First-principles data

Task: estimate the DD-PBE0 result for interstitial H in a non-crystalline In-Ga-Zn mixed oxide (In:Ga:Zn = 5:1:6 by moles of metal) (remark: a learned potential made the glass; not checked against measurements; only 8 of 28 sites gave a value; in r2SCAN it would probably ionise first at some sites; a larger cell would probably lower r2SCAN's barrier at most sites).
Answer: σ of the lowest single-hop energy barrier over sites, metal-bound H → hydroxyl, charge -1 0.23 eV

Task: estimate the HISS result for oxygen vacancy in amorphous In–Ga–Zn–O (In:Ga:Zn = 2:3:1) (remark: a learned potential made the glass; not checked against measurements; in r2SCAN it would probably ionise first at most sites; a larger cell would probably lower r2SCAN's barrier at most sites).
Answer: standard deviation across sites of the minimum activation energy for a single vacancy jump, in the 0 charge state 0.51 eV